* LaCrO3 [Pnma]: AM05 (remark: not the ground state) net magnetic moment μ 0.60 μB/atom
* ThFe4Al8 [I4/mmm], +1.5% uniaxial strain along [110]: r2SCAN net magnetic moment μ 0.52 μB/atom
* CoPtSSe [P-6m2, no. 187]: PBE (remark: not the ground state; doubtful) net magnetic moment μ 0.26 μB/atom
* vanadium disulfide, two-dimensional (2D) nanosheet, under an in-plane biaxial strain of +3%: PBEsol+U net magnetic moment μ 0.33 μB/atom
* Sr3ScFeO6 [R-3c, no. 167]: r2SCAN net magnetic moment μ 0.00 μB/atom
* NiNaF3 [Pm-3m, no. 221], keeping the NiHgF3 lattice: WC net magnetic moment μ 0.40 μB/atom [measured: unstrained NiNaF3 (phase not stated): saturation moment per atom = 0.0118 μB (in a saturating field, 77 K, weak ferromagnetic moment of canted antiferromagnet)]
* TaTiO4 [P21/c]: PBE net magnetic moment μ 0.16 μB/atom
* Co9Ag [Amm2, no. 38]: PBEsol net magnetic moment μ 1.47 μB/atom